First-principles data

Within DFT (r2SCAN), tetragonal magnesium niobate (space group No. 136) is found to have a density of 4.95 g/cm³. In experiments on MgNb2O6 (magnocolumbite, Pbcn), the density is 4.99 g/cm³.

Within DFT (r2SCAN), Rb6Si10O23 (space group Amm2) is found to have a density of 3.09 g/cm³.

Within r2SCAN+rVV10, orthorhombic LiNO3·3H2O (space group No. 63) is found to have a density of 1.69 g/cm³. Experiment gives LiNO3·3H2O (Cmcm) a density of 1.575 g/cm³.

Within DFT (r2SCAN), orthorhombic CaCuRhO4 (space group No. 74) is found to have a density of 5.26 g/cm³.

tetragonal Mg4IrPt3 (space group No. 123) was studied in DFT (r2SCAN) (remark: elastically unstable), where its density equals 11.9 g/cm³.

Within DFT (r2SCAN), InV4Se8 (space group F-43m) is found to have a density of 5.44 g/cm³.

Within DFT (r2SCAN), orthorhombic Ba11Sr3 (space group No. 71) is found to have a density of 3.23 g/cm³.

tetragonal EuPd2Bi2 (space group No. 129) was studied in r2SCAN+rVV10, where its density equals 10.6 g/cm³.

Sr3Si4P6 (space group P21/m) was studied in DFT (r2SCAN), where its density equals 3.17 g/cm³.

monoclinic InHfF5 (space group No. 14) was studied in DFT (r2SCAN), where its density equals 6.16 g/cm³.

hexagonal Nd5Ge3C (space group No. 193) was studied in DFT (r2SCAN), where its density equals 6.88 g/cm³.

hexagonal Sc6CoIn2 (space group No. 189) was studied in DFT (r2SCAN), where its density equals 4.65 g/cm³.

orthorhombic In4Te3Se (space group No. 31) was studied in r2SCAN+rVV10 (remark: elastically unstable), where its density equals 5.23 g/cm³.

Within r2SCAN+U+rVV10, CrGe2F6 (space group C2/c) is found to have a density of 4.07 g/cm³.

tetragonal Ca2Pt3ZnSn4 (space group No. 115) was studied in DFT (r2SCAN), where its density equals 8.96 g/cm³.

Within DFT (r2SCAN), Sr2AgIn4Ga3 (space group P-4m2) is found to have a density of 6.36 g/cm³.